Simulation summary

Formula; Case; Theory; Remark; Result
a-InGaZnO4; "Zn atom (bonded to 5 O; 3.77 Å from the defect) at interstitial H (charge +1; as a hydroxyl; nearest metals In at 2.6 Å, In at 2.7 Å, Ga at 3.0 Å, Ga at 3.0 Å and Zn at 3.4 Å)"; LAK on r²SCAN geometries; "such values missed their lab check; a learned potential made the glass; the sign means little, as η is near 1"; ⁶⁷Zn C_Q 28.8 MHz
amorphous indium zinc oxide with an atomic In:Zn ratio of 1:2; "Zn atom (bonded to 4 O; 2.23 Å from the defect) at an O vacancy (charge +2; the missing O was bonded to 1 In and 3 Zn; nearest metals Zn at 2.0 Å, Zn at 2.2 Å, In at 2.4 Å, Zn at 2.7 Å and Zn at 3.3 Å)"; LAK on r²SCAN geometries; "such values missed their lab check; a learned potential made the glass; includes a lasting rearrangement of the glass"; ⁶⁷Zn C_Q 30.5 MHz
a-InGaZnO (In:Ga:Zn = 5:1:3); "Zn atom (bonded to 4 O; 3.84 Å from the defect) at an O vacancy (charge 0; the missing O was bonded to 4 In; nearest metals In at 1.8 Å, In at 2.2 Å, In at 2.3 Å, In at 2.5 Å and In at 3.7 Å)"; LAK on r²SCAN geometries; "such values missed their lab check; a learned potential made the glass"; ⁶⁷Zn C_Q 23.8 MHz
a-InGaZnO (In:Ga:Zn = 2:1:2); "Zn atom (bonded to 5 O; 3.80 Å from the defect) at interstitial H (charge -1; as H on metal; nearest metals Zn at 1.8 Å, In at 1.8 Å, Zn at 3.0 Å, Ga at 3.0 Å and In at 3.0 Å)"; HSE06 on r²SCAN geometries; "such values missed their lab check; a learned potential made the glass; usually not the lowest form at this charge; includes a lasting rearrangement of the glass"; ⁶⁷Zn C_Q 10.6 MHz
a-InGaZnO (In:Ga:Zn = 4:2:3); "Zn atom (bonded to 4 O; 3.75 Å from the defect) at interstitial H (charge +1; as a hydroxyl; nearest metals In at 2.6 Å, In at 2.6 Å, In at 2.7 Å, Ga at 2.8 Å and In at 3.0 Å)"; DFT (r2SCAN); "such values missed their lab check; a learned potential made the glass"; "⁶⁷Zn C_Q -31.7 MHz; electric field gradient asymmetry parameter 0.67"
amorphous In-Ga-Zn oxide (In:Ga:Zn = 1:1:4); Zn atom (bonded to 4 O at 1.96 to 2.07 Å), defect-free, quenched sample 1; r²SCAN with semicore states; "such values missed their lab check; a learned potential made the glass"; ⁶⁷Zn C_Q 31.8 MHz
amorphous indium zinc oxide with an atomic In:Zn ratio of 1:3; "Zn atom (bonded to 4 O; 3.90 Å from the defect) (the lower in coupling of 2 such) at an O vacancy holding one H (charge -1; as H on metal; the missing O was bonded to 1 In and 3 Zn; nearest metals Zn at 1.5 Å, Zn at 2.0 Å, Zn at 2.1 Å, In at 2.1 Å and In at 3.5 Å)"; HSE06 on r²SCAN geometries; "such values missed their lab check; a learned potential made the glass; it may ionize in a larger cell; metals trap two of the electrons, and in HSE06 such forms are almost never as stable as charge +1; the sign means little, as η is near 1"; ⁶⁷Zn C_Q -19.7 MHz
a-InGaZnO (In:Ga:Zn = 3:2:1); Zn atom (bonded to 4 O at 1.92 to 2.13 Å), sample 2, generated by quenching, no defect introduced; HSE06 on r²SCAN geometries; "such values missed their lab check; a learned potential made the glass"; ⁶⁷Zn C_Q 21.7 MHz